DFT results

Ti2AsSe6 (C2/m) | r2SCAN+rVV10 | interband part of Im ε(ω) at a photon energy of 3 eV: 7.0 | interband part of Im ε(ω) at a photon energy of 5 eV: 11
Sc3Zr4Al (Immm) | DFT-r2SCAN | bulk resistivity times mean free path along the axis where the product is largest: 34.0 ×10⁻¹⁶ Ω m²